DFT results

r2SCAN+U+rVV10 gives FeSb3O6 [P21/c] a computed VBM–CBM gap of 1.86 eV.